DFT (PBEsol) run on orthorhombic Ba2Ru2AsPF2 [Imma] finished: volume = 19.7 Å³ per atom
r²SCAN+D3(BJ)-ATM run on C14H12Br4 [P-1], at 1 GPa finished: theoretical smallest direct gap = 2.738 eV
MACE-MPA-0 (machine-learned potential) run on tetragonal Nb2Co3Al3 intermetallic [P4mm] (remark: without LO-TO splitting) finished: highest zone-center phonon = 339 cm⁻¹
LDA (VWN) run on fluorite-type NiSi2 finished: theoretical band gap = 0.00 eV